Computed values

Cu3GaSe3 in Cm | r2SCAN | density 5.93 g/cm³ | energy above competing phases 69 meV/atom | cohesive energy 3.49 eV/atom
Y2CuO4 in Cmce | r²SCAN+U | gain of the lowest order found, collinear or not, over the try's own 0.0 meV per magnetic atom | gain of a non-collinear order with the crystal held 0.0 meV per magnetic atom | gain of a non-collinear order over the lowest collinear one 0.0 meV per magnetic atom | gain of a non-coplanar order over the lowest flat or collinear one 0.0 meV per magnetic atom | lead of the lowest order, collinear or not, over parallel spins 157 meV per magnetic atom | magnetisation with spins free to turn 0.00 T